Calculated properties

Task: estimate the HSE result for substitutional Fe on the Sc site (FeSc) in double perovskite ScCa₂SbO₆.
Answer: (2+/1+) defect level above the top of the valence band 0.52 eV, (2+/1+) defect level below the bottom of the conduction band 5.26 eV, (1+/0) defect level above the top of the valence band 0.57 eV, (1+/0) defect level below the bottom of the conduction band 5.21 eV, (0/1−) defect level above the top of the valence band 3.50 eV and (0/1−) defect level below the bottom of the conduction band 2.28 eV

Q: What does HSE give for a Ca interstitial (Caᵢ) in CaGeO₃ (P1̄) (remark: further charges may be stable)?
A: The (2+/0) defect level above the top of the valence band is 3.95 eV and the (2+/0) defect level below the bottom of the conduction band is 1.27 eV.